First-principles data

Within HSE06, YLuK2F8 [P4/mmm] is found to have a calculated smallest direct gap of 8.976 eV.
CClSb [I4mm] (at 1.5 GPa) was studied in HSE06+D3, where its calculated smallest direct gap equals 2.790 eV, its hole mass (harmonic mean over directions) equals 0.901 m_e, its elastic constant C11 equals 9.92 GPa, its elastic constant C12 equals 13.74 GPa, its elastic constant C13 equals 2.84 GPa and its elastic constant C33 equals 30.07 GPa.
Within MN15, NaIn2GaI4 [P2/m] is found to have a calculated smallest direct gap of 2.721 eV.
Within HSE06, Ni2ZrSnO6 [R3] (spins alternating (0001) planes) is found to have a calculated smallest direct gap of 4.747 eV and a largest spin moment on one atom of 1.695 μB.
Within HSE06, YCdAsO [P4/nmm] (on the lattice of YZnAsO) is found to have a calculated smallest direct gap of 1.954 eV and a hole mass (harmonic mean over directions) of 0.358 m_e.
Within r2SCANh, Cd2Zn4S2TeSe3 [Cm] is found to have a calculated smallest direct gap of 1.815 eV.
Within HSE06, CaIrO3-type Al2O3 [Cmcm] (at 1.5 GPa) is found to have a calculated smallest direct gap of 6.610 eV. Experiment gives Al2O3 (α, R-3c) at ambient pressure a band gap of 8.8 eV (direct).
C14H14B2N2O12Pt [P-1] was studied in DSH, where its calculated smallest direct gap equals 5.395 eV.
Rb2TeO2F4 [I4/m] (-2.25% uniaxial strain along [100]) was studied in HLE16, where its calculated smallest direct gap equals 3.671 eV.
Within mBJ, HfSi2O6 [C222] (at 10 GPa) is found to have a calculated smallest direct gap of 8.111 eV.
Within HSE06+D3, SiNH6F [R3m] (at 1 GPa) is found to have a calculated smallest direct gap of 6.592 eV and a median energy of the optical transitions of 12.07 eV.
K2Cd2STeSe [Cm] (-0.75% biaxial strain in the (001) plane) was studied in PBEsol, where its calculated smallest direct gap equals 1.276 eV.
Within evGW0@r2SCAN, In7GaSe4S4 [P3m1] is found to have a calculated smallest direct gap of 1.556 eV.
Within HSE06, Hf2ZrNi4As4 [I-42m] (on the lattice of Hf2ZrNi4Sb4) is found to have a calculated smallest direct gap of 1.165 eV and a hole mass (harmonic mean over directions) of 0.291 m_e.
GeCl2Br2 [C2/c] (at 1.5 GPa) was studied in HSE06+D3, where its calculated smallest direct gap equals 4.705 eV.
Ga5P3As2 [C2] (-1% biaxial strain in the (010) plane) was studied in HSE06@PBE, where its calculated smallest direct gap equals 2.158 eV. Measurements on GaP0.6As0.4 (alloy, F-43m) find a smallest direct gap of 2.16 eV (polycrystal, 1e+17 carriers per cm³, 300 K, electroreflectance).
ordered Cd0.25Hg0.75S [P-43m] (on the lattice of MgHg3S4) was studied in HSE06, where its calculated smallest direct gap equals 0.838 eV, its hole mass (harmonic mean over directions) equals 0.197 m_e, its shear modulus (Hill average) equals 16.76 GPa, its Young's modulus (Hill average) equals 46.48 GPa, its elastic constant C11 equals 80.05 GPa and its elastic constant C12 equals 62.12 GPa.
ordered Al0.625Ga0.375N [C222] was studied in PBEsol, where its calculated smallest direct gap equals 2.255 eV.
Within SCAN+rVV10, Cs2PbF2I4 [I4/mmm] is found to have a calculated smallest direct gap of 0.669 eV.
Within SG4, Rb2O8IBr [I-4m2] (at 2.5 GPa) is found to have a calculated smallest direct gap of 2.388 eV.
Tl2Te [P-3m1] was studied in HSE06, where its calculated smallest direct gap equals 0.890 eV.
Within B1WC, C10H10Au2Cl2N2S2 [P-1] is found to have a calculated smallest direct gap of 3.221 eV.
ZnTiGeO5 [C2/c] was studied in HSE06, where its calculated smallest direct gap equals 4.588 eV.
CsMg3ZnBiAs2 [Pmm2] was studied in sX-LDA, where its calculated smallest direct gap equals 0.737 eV.
Rb2AgTlF6 [C2/m] (+2% uniaxial strain along [100]) was studied in M08-SO, where its calculated smallest direct gap equals 5.905 eV.
Within revPBE0, KBrCl6 [C2/m] (+3% shear strain between [100] and [010]) (remark: doubtful: the step to a band edge, which was taken from another method's bands, may not hold here) is found to have a calculated smallest direct gap of 4.114 eV.
Within B1WC, BaMgAg2As2O8 [P-3] is found to have a calculated smallest direct gap of 3.739 eV.
Within HSE06+D3, C9H4ClN3S2 [P21/c] is found to have a calculated smallest direct gap of 2.572 eV.
Within HSE06, Mg4SiGeO8 [F-43m] (+1.5% biaxial strain in the (001) plane) is found to have a calculated smallest direct gap of 5.819 eV, an energy relative to the unstrained cell of 4.368 meV/atom and a mean in-plane stress, positive in tension of 4.887 GPa.
LiTlO [Pmmn] was studied in r2SCAN, where its calculated smallest direct gap equals 1.229 eV.
C6Al2Cl10N2S4 [P-1] (+2% uniaxial strain along [001]) was studied in r2SCAN+D4, where its calculated smallest direct gap equals 0.940 eV.
Cs2PbTe2 [Ibam] (-1.2% biaxial strain in the (001) plane) was studied in B1WC, where its calculated smallest direct gap equals 2.317 eV.